Relaxed structures from a DFT study of the Te vacancy at the Te core of the 30° Shockley partial in CdTe (F-43m)

They can include metastable forms and reference structures, such as a clean host or a free molecule. Learned potentials proposed many of the starting structures, and made any amorphous part.

The defect in the dipole's cell (Cd288Te287), relaxed in r2SCAN:
575
Lattice="24.8616 -22.7179 1.0841 23.4425 22.7179 -1.3517 0 0 18.5481" pbc="T T T"
Te 14.404 10.83 -0.66
Cd 33.18 11.865 -0.666
Te 19.817 7.052 -0.481
Te 27.887 7.085 -0.453
Cd 30.544 8.056 -0.527
Te 22.477 10.84 -0.484
Te 30.522 10.888 -0.549
Cd 17.091 11.767 -0.547
Cd 25.152 11.79 -0.485
Te 17.122 14.623 -0.547
Te 25.164 14.632 -0.459
Cd 19.812 15.557 -0.469
Cd 27.834 15.591 -0.496
Cd 27.96 4.251 -0.357
Cd 22.496 7.996 -0.443
Te 19.879 18.407 -0.387
Te 27.876 18.434 -0.417
Cd 22.566 19.372 -0.366
Te 30.874 -0.508 -0.13
Cd 25.516 0.467 -0.14
Cd 33.489 0.513 -0.126
Te 20.373 -4.261 0.128
Cd 23.039 -3.315 0.054
Cd 31.104 -3.347 0.106
Te 36.62 -4.212 0.206
Cd 15.042 -3.357 0.238
Te 17.775 -8.041 0.348
Cd 36.6 -7.091 0.324
Cd 12.415 -7.081 0.632
Cd 39.329 -3.385 0.608
Te 9.735 -8.021 0.73
Te 12.372 -4.225 0.737
Cd 7.101 -3.34 0.896
Te 39.594 -0.507 0.907
Te 47.599 -0.501 0.855
Cd 44.945 0.465 0.914
Te 7.267 -0.491 1.079
Cd 4.592 0.491 1.116
Te 4.892 3.321 1.325
Cd 7.59 4.283 1.34
Cd 39.954 4.378 1.322
Te 7.656 7.119 1.438
Te 39.929 7.184 1.406
Cd 37.235 0.76 1.567
Te 37.254 3.518 1.637
Cd 10.366 8.006 1.575
Cd 34.537 8.131 1.628
Te 34.532 10.949 1.644
Cd 13.072 11.805 1.649
Te 13.157 3.255 1.698
Cd 15.848 4.219 1.835
Te 15.775 7.063 1.75
Te 31.9 7.117 1.788
Cd 18.464 7.996 1.829
Te 18.449 10.843 1.778
Te 26.502 10.857 1.832
Cd 21.132 11.779 1.832
Cd 29.168 11.816 1.776
Te 21.153 14.625 1.85
Te 29.172 14.653 1.812
Te 21.265 3.294 1.946
Cd 31.939 4.292 1.871
Te 23.86 7.071 1.881
Cd 26.53 8.019 1.864
Cd 23.831 15.578 1.864
Te 23.892 18.421 1.946
Cd 26.566 19.395 1.923
Te 29.31 3.292 1.968
Cd 23.938 4.233 1.974
Cd 13.514 0.45 2.128
Cd 21.467 0.464 2.143
Te 18.796 -0.478 2.182
Te 26.866 -0.493 2.186
Te 34.872 -0.502 2.203
Cd 29.52 0.464 2.174
Cd 24.398 -18.446 2.442
Te 24.386 -4.26 2.378
Te 32.495 -4.265 2.437
Cd 19.004 -3.303 2.424
Cd 27.058 -3.326 2.37
Te 21.72 -19.424 2.513
Te 24.473 -15.611 2.526
Cd 27.155 -14.656 2.499
Te 27.179 -11.818 2.519
Cd 29.863 -10.879 2.537
Te 21.789 -8.031 2.537
Te 29.853 -8.035 2.49
Cd 24.464 -7.094 2.479
Cd 32.542 -7.123 2.545
Cd 35.188 -3.37 2.49
Cd 19.176 -14.623 2.623
Te 35.247 -11.857 2.625
Cd 21.83 -10.861 2.566
Te 16.343 -4.257 2.587
Te 19.152 -11.803 2.665
Te 37.947 -8.048 2.659
Cd 16.428 -7.083 2.659
Cd 13.771 -10.851 2.843
Te 13.757 -8.024 2.915
Cd 40.645 -7.15 2.854
Te 40.7 -4.288 2.926
Cd 43.409 -3.366 3.018
Cd 8.399 -7.117 3.073
Cd 11.034 -3.237 3.127
Te 8.409 -4.282 3.187
Te 43.6 -0.516 3.224
Cd 40.982 0.511 3.23
Te 3.268 -0.48 3.416
Te 11.158 -0.449 3.427
Cd 8.576 0.617 3.387
Cd 0.61 0.484 3.453
Te 41.188 3.317 3.623
Te 8.942 3.404 3.683
Cd 38.589 8.119 3.736
Cd 11.701 4.236 3.937
Te 11.705 7.081 3.915
Te 35.903 7.219 3.935
Cd 35.858 4.419 3.968
Te 14.411 10.845 3.982
Cd 33.177 11.857 3.977
Cd 14.409 7.985 4.066
Cd 30.542 8.052 4.11
Te 30.518 10.882 4.088
Cd 17.099 11.775 4.095
Te 17.126 14.629 4.092
Cd 27.841 15.603 4.14
Te 17.236 3.292 4.178
Te 33.288 3.321 4.196
Te 19.826 7.077 4.161
Te 27.886 7.081 4.184
Cd 22.506 8.01 4.197
Te 22.482 10.85 4.154
Cd 25.157 11.799 4.153
Te 25.17 14.639 4.178
Cd 19.815 15.56 4.171
Te 27.885 18.441 4.229
Te 25.302 3.292 4.302
Cd 19.912 4.24 4.262
Cd 27.959 4.248 4.28
Te 19.879 18.41 4.251
Cd 22.566 19.374 4.272
Te 14.93 -0.498 4.466
Te 22.834 -0.482 4.472
Te 30.876 -0.51 4.503
Cd 25.497 0.462 4.483
Cd 33.491 0.513 4.51
Cd 17.566 0.487 4.566
Cd 28.406 -18.438 4.731
Te 20.353 -4.253 4.74
Te 28.424 -4.266 4.697
Cd 23.019 -3.31 4.681
Cd 31.105 -3.349 4.743
Te 25.718 -19.404 4.753
Cd 20.429 -18.44 4.84
Te 28.49 -15.601 4.814
Cd 31.18 -14.658 4.848
Cd 25.84 -10.877 4.84
Te 25.813 -8.039 4.798
Cd 28.493 -7.107 4.803
Te 36.621 -4.208 4.844
Te 20.476 -15.611 4.93
Cd 23.154 -14.654 4.851
Te 23.16 -11.82 4.879
Te 31.214 -11.813 4.858
Cd 33.91 -10.895 4.939
Te 33.915 -8.036 4.876
Cd 20.437 -7.083 4.851
Cd 15.033 -3.29 4.943
Cd 17.805 -10.86 4.984
Te 17.77 -8.036 4.966
Cd 36.601 -7.088 4.964
Te 15.122 -11.781 5.146
Cd 39.33 -3.382 5.246
Cd 12.412 -7.097 5.255
Te 9.737 -8.037 5.38
Te 12.399 -4.277 5.352
Cd 7.106 -3.285 5.518
Te 39.597 -0.504 5.545
Te 47.591 -0.499 5.499
Te 7.227 -0.448 5.641
Cd 44.939 0.468 5.555
Cd 4.582 0.516 5.745
Cd 12.636 0.357 5.922
Te 4.869 3.341 5.97
Cd 7.57 4.294 6.014
Cd 39.955 4.373 5.957
Te 39.932 7.178 6.037
Te 7.652 7.132 6.093
Cd 37.235 0.758 6.204
Te 13.042 3.208 6.224
Cd 10.362 8.019 6.237
Te 37.254 3.516 6.274
Cd 34.537 8.122 6.265
Te 34.534 10.937 6.282
Cd 13.072 11.808 6.291
Te 15.747 6.989 6.386
Te 31.899 7.113 6.424
Te 18.438 10.817 6.417
Cd 29.171 11.818 6.412
Te 29.174 14.652 6.447
Cd 15.764 4.112 6.462
Cd 31.938 4.289 6.508
Te 23.864 7.075 6.519
Cd 18.424 7.962 6.47
Cd 26.533 8.023 6.502
Te 26.503 10.859 6.469
Cd 21.118 11.767 6.47
Te 21.15 14.616 6.487
Cd 23.828 15.574 6.5
Te 21.283 3.295 6.588
Te 29.31 3.289 6.605
Cd 23.95 4.239 6.616
Te 23.887 18.418 6.584
Cd 26.559 19.398 6.554
Te 26.866 -0.494 6.806
Te 34.87 -0.503 6.84
Cd 21.517 0.465 6.799
Cd 29.52 0.462 6.804
Te 18.869 -0.478 6.883
Te 24.378 -4.26 7.001
Cd 27.051 -3.326 7.002
Cd 24.397 -18.444 7.079
Cd 27.158 -14.656 7.138
Te 29.852 -8.036 7.129
Cd 24.461 -7.094 7.111
Te 32.494 -4.266 7.077
Cd 35.187 -3.37 7.128
Cd 19.002 -3.307 7.055
Te 21.718 -19.421 7.151
Te 24.475 -15.609 7.165
Te 27.18 -11.817 7.159
Cd 21.828 -10.862 7.198
Cd 29.866 -10.881 7.177
Te 21.787 -8.033 7.163
Cd 32.541 -7.124 7.188
Te 16.363 -4.282 7.241
Cd 19.178 -14.624 7.256
Te 19.151 -11.804 7.291
Te 35.245 -11.844 7.273
Te 37.947 -8.045 7.299
Cd 16.431 -7.092 7.288
Cd 13.772 -10.86 7.479
Te 13.763 -8.043 7.543
Cd 40.644 -7.149 7.492
Te 40.7 -4.287 7.565
Cd 8.394 -7.091 7.704
Cd 43.408 -3.365 7.656
Cd 11.106 -3.28 7.706
Te 8.433 -4.267 7.798
Te 43.598 -0.515 7.866
Cd 40.981 0.513 7.871
Cd 8.552 0.502 7.969
Te 3.267 -0.478 8.051
Te 11.151 -0.494 8.12
Cd 0.612 0.483 8.095
Te 8.92 3.321 8.315
Te 41.187 3.32 8.263
Cd 38.591 8.099 8.37
Cd 11.672 4.157 8.523
Te 11.7 7.023 8.548
Cd 35.857 4.411 8.606
Te 35.902 7.211 8.574
Te 14.406 10.822 8.615
Cd 33.176 11.852 8.607
Cd 14.395 7.957 8.688
Cd 30.544 8.05 8.746
Te 30.517 10.879 8.725
Cd 17.09 11.764 8.728
Te 17.122 14.62 8.728
Te 17.209 3.237 8.797
Te 33.286 3.317 8.833
Te 19.813 7.054 8.792
Te 27.888 7.083 8.821
Cd 22.49 7.998 8.83
Te 22.475 10.841 8.79
Cd 25.15 11.792 8.787
Te 25.166 14.633 8.814
Cd 19.811 15.556 8.805
Cd 27.837 15.597 8.769
Te 14.874 -0.587 8.924
Te 25.311 3.294 8.943
Cd 19.873 4.21 8.882
Cd 27.965 4.251 8.918
Te 19.877 18.406 8.889
Te 27.885 18.434 8.856
Cd 22.563 19.373 8.909
Te 22.889 -0.488 9.114
Te 30.868 -0.51 9.14
Cd 25.541 0.466 9.123
Cd 33.485 0.509 9.147
Cd 17.437 0.403 9.22
Te 28.417 -4.265 9.331
Cd 23.029 -3.318 9.318
Te 25.709 -19.403 9.395
Cd 28.394 -18.433 9.377
Te 25.806 -8.037 9.435
Cd 28.487 -7.107 9.44
Te 20.369 -4.267 9.368
Cd 31.099 -3.349 9.379
Cd 20.429 -18.437 9.479
Te 28.489 -15.595 9.459
Cd 23.153 -14.652 9.489
Cd 31.18 -14.652 9.5
Te 23.155 -11.817 9.516
Te 31.213 -11.808 9.504
Cd 25.836 -10.875 9.477
Te 33.915 -8.039 9.52
Cd 20.443 -7.092 9.484
Te 36.62 -4.208 9.483
Te 20.473 -15.608 9.568
Cd 17.809 -10.875 9.619
Cd 33.912 -10.9 9.594
Te 17.78 -8.055 9.594
Cd 36.599 -7.088 9.602
Cd 15.06 -3.261 9.611
Te 15.129 -11.803 9.776
Cd 12.409 -7.114 9.874
Cd 39.329 -3.382 9.884
Te 9.733 -8.045 10.005
Te 12.421 -4.308 9.979
Cd 7.111 -3.302 10.118
Te 47.594 -0.501 10.143
Te 39.595 -0.505 10.183
Cd 44.941 0.467 10.196
Te 7.216 -0.469 10.285
Cd 4.582 0.515 10.378
Cd 12.8 0.29 10.58
Te 4.871 3.337 10.607
Cd 7.583 4.268 10.63
Cd 39.954 4.376 10.599
Te 7.66 7.108 10.731
Te 39.927 7.181 10.684
Cd 37.233 0.756 10.843
Te 13.073 3.178 10.821
Te 37.253 3.515 10.913
Cd 10.382 7.967 10.879
Cd 34.534 8.117 10.902
Te 34.529 10.932 10.918
Cd 13.067 11.796 10.92
Te 15.751 6.987 11.015
Cd 29.167 11.817 11.046
Cd 15.777 4.113 11.075
Cd 31.939 4.285 11.146
Te 31.898 7.109 11.062
Cd 18.426 7.96 11.1
Cd 26.531 8.022 11.137
Te 18.436 10.815 11.051
Te 26.5 10.859 11.105
Cd 21.117 11.765 11.106
Te 21.147 14.613 11.123
Te 29.175 14.652 11.08
Cd 23.824 15.571 11.133
Te 21.274 3.298 11.215
Te 29.311 3.288 11.244
Cd 23.942 4.24 11.247
Te 23.861 7.076 11.152
Te 23.887 18.415 11.22
Cd 26.562 19.389 11.177
Cd 21.568 0.478 11.422
Cd 29.522 0.461 11.449
Te 18.937 -0.507 11.458
Te 26.868 -0.492 11.464
Te 34.867 -0.503 11.477
Te 24.381 -4.259 11.645
Cd 27.054 -3.326 11.641
Cd 24.397 -18.444 11.722
Te 32.49 -4.266 11.713
Cd 19.029 -3.33 11.688
Te 21.717 -19.421 11.791
Te 24.472 -15.609 11.804
Cd 27.155 -14.658 11.782
Te 27.176 -11.817 11.798
Cd 21.825 -10.86 11.838
Cd 29.86 -10.88 11.819
Te 21.782 -8.031 11.808
Te 29.848 -8.035 11.767
Cd 24.457 -7.094 11.751
Cd 32.538 -7.124 11.827
Cd 35.184 -3.371 11.766
Cd 19.174 -14.625 11.895
Te 35.25 -11.885 11.914
Te 19.148 -11.804 11.936
Te 37.945 -8.056 11.934
Cd 16.445 -7.136 11.922
Te 16.397 -4.326 11.872
Cd 13.778 -10.903 12.109
Te 13.777 -8.087 12.149
Cd 40.642 -7.155 12.128
Te 40.698 -4.292 12.201
Cd 11.054 -3.202 12.219
Cd 8.402 -7.108 12.332
Cd 43.407 -3.368 12.293
Te 8.429 -4.279 12.417
Te 43.598 -0.518 12.504
Cd 8.723 0.467 12.492
Cd 40.981 0.511 12.509
Te 3.272 -0.486 12.687
Cd 0.615 0.481 12.738
Te 11.29 -0.497 12.8
Te 8.933 3.294 12.944
Te 41.186 3.318 12.902
Cd 38.588 8.114 13.017
Cd 11.687 4.068 13.103
Cd 35.859 4.415 13.244
Te 11.721 6.952 13.198
Te 35.902 7.215 13.213
Te 14.403 10.819 13.249
Cd 33.176 11.854 13.244
Cd 14.392 7.957 13.307
Te 17.207 3.229 13.432
Te 19.814 7.055 13.426
Cd 30.543 8.049 13.382
Te 22.475 10.84 13.427
Te 30.517 10.88 13.359
Cd 17.089 11.76 13.362
Cd 25.149 11.792 13.423
Te 17.121 14.617 13.364
Te 25.163 14.633 13.448
Cd 19.81 15.553 13.442
Cd 27.833 15.595 13.395
Te 14.98 -0.604 13.509
Te 33.288 3.32 13.473
Cd 19.87 4.211 13.512
Te 27.886 7.082 13.458
Cd 22.493 7.997 13.465
Te 19.878 18.404 13.525
Te 27.878 18.436 13.494
Cd 22.565 19.369 13.545
Te 25.303 3.292 13.577
Cd 27.96 4.249 13.554
Te 22.861 -0.483 13.78
Te 30.873 -0.508 13.782
Cd 17.57 0.386 13.761
Cd 25.519 0.464 13.773
Cd 33.489 0.512 13.786
Te 25.718 -19.406 14.035
Cd 28.408 -18.445 14.018
Te 20.373 -4.263 14.023
Te 28.418 -4.263 13.971
Cd 23.036 -3.313 13.959
Cd 31.101 -3.347 14.017
Cd 20.427 -18.438 14.117
Te 28.49 -15.606 14.099
Cd 23.149 -14.652 14.126
Cd 31.181 -14.666 14.127
Te 31.213 -11.821 14.139
Cd 25.832 -10.874 14.114
Te 25.806 -8.036 14.073
Cd 20.443 -7.091 14.133
Cd 28.485 -7.104 14.077
Te 36.618 -4.214 14.118
Te 20.471 -15.608 14.207
Te 23.153 -11.817 14.154
Cd 33.913 -10.912 14.22
Te 33.914 -8.05 14.152
Cd 36.598 -7.094 14.236
Cd 15.144 -3.29 14.223
Cd 17.807 -10.876 14.264
Te 17.776 -8.053 14.253
Te 15.121 -11.786 14.435
Cd 12.446 -7.165 14.467
Te 12.464 -4.337 14.467
Cd 39.327 -3.385 14.52
Te 9.742 -8.037 14.645
Cd 7.096 -3.317 14.715
Te 39.593 -0.507 14.819
Te 47.596 -0.504 14.782
Cd 44.942 0.465 14.832
Te 7.309 -0.471 14.863
Cd 4.629 0.482 14.986
Te 4.9 3.314 15.248
Cd 7.604 4.269 15.249
Cd 39.954 4.376 15.236
Te 39.929 7.182 15.322
Te 7.663 7.101 15.366
Cd 37.233 0.759 15.479
Te 13.111 3.188 15.535
Cd 10.385 7.96 15.49
Cd 34.537 8.125 15.539
Te 37.254 3.517 15.551
Te 34.531 10.944 15.556
Cd 13.067 11.795 15.555
Cd 15.817 4.198 15.704
Te 15.761 7.04 15.652
Te 31.899 7.117 15.7
Cd 18.453 7.978 15.738
Te 18.442 10.828 15.689
Te 26.495 10.852 15.741
Cd 21.124 11.772 15.744
Cd 29.164 11.799 15.683
Te 29.146 14.637 15.716
Cd 14.056 0.552 15.79
Te 21.265 3.294 15.85
Cd 31.938 4.291 15.783
Te 23.857 7.07 15.789
Cd 26.527 8.015 15.775
Te 21.152 14.62 15.761
Cd 23.831 15.574 15.772
Cd 26.561 19.402 15.821
Te 29.309 3.292 15.88
Cd 23.938 4.233 15.883
Te 23.892 18.419 15.858
Te 18.854 -0.49 16.146
Te 26.867 -0.492 16.102
Te 34.87 -0.503 16.116
Cd 21.512 0.473 16.087
Cd 29.521 0.465 16.086
Te 24.383 -4.259 16.287
Te 32.493 -4.266 16.348
Cd 19.06 -3.309 16.346
Cd 27.056 -3.325 16.282
Te 21.718 -19.423 16.426
Cd 24.396 -18.445 16.356
Te 24.47 -15.61 16.439
Cd 27.151 -14.656 16.414
Te 27.175 -11.817 16.432
Cd 29.858 -10.878 16.446
Te 21.787 -8.032 16.449
Te 29.849 -8.034 16.4
Cd 24.462 -7.093 16.39
Cd 35.186 -3.371 16.401
Cd 19.175 -14.623 16.535
Te 35.252 -11.895 16.544
Cd 21.826 -10.862 16.477
Cd 32.538 -7.123 16.456
Te 16.41 -4.312 16.518
Te 19.148 -11.802 16.579
Te 37.944 -8.058 16.569
Cd 16.427 -7.143 16.575
Cd 13.768 -10.852 16.763
Te 13.742 -8.025 16.83
Cd 40.641 -7.156 16.763
Te 40.698 -4.292 16.837
Cd 11.112 -4.039 16.839
Cd 43.407 -3.369 16.928
Cd 8.363 -7.147 16.966
Te 8.358 -4.289 17.058
Te 43.595 -0.519 17.138
Cd 40.979 0.511 17.144
Te 3.304 -0.476 17.313
Cd 8.05 0.716 17.257
Cd 0.637 0.479 17.364
Te 41.187 3.318 17.538
Te 9.002 3.314 17.585
Cd 38.588 8.119 17.65
Te 11.713 6.979 17.835
Te 35.902 7.22 17.849
Cd 11.819 4.116 17.876
Cd 35.858 4.419 17.881
Cd 14.395 7.97 17.964
Te 17.194 3.269 18.072
Te 33.287 3.322 18.108
Te 25.302 3.294 18.213
Cd 19.886 4.207 18.156
Te 14.713 -0.54 18.32
Te 22.857 -0.486 18.411
Cd 17.411 0.444 18.409
Cd 28.407 -18.446 18.643
Te 28.422 -4.264 18.609
Te 25.721 -19.407 18.666
Te 28.488 -15.608 18.727
Te 25.81 -8.036 18.711
Cd 28.49 -7.106 18.714
Cd 20.428 -18.439 18.753
Te 20.473 -15.61 18.844
Cd 23.15 -14.652 18.763
Cd 31.172 -14.652 18.754
Te 23.157 -11.818 18.792
Te 31.212 -11.811 18.768
Cd 25.835 -10.874 18.751
Cd 33.911 -10.901 18.842
Te 33.915 -8.042 18.783
Cd 20.445 -7.091 18.768
Cd 17.808 -10.867 18.906
Te 15.123 -11.78 19.064
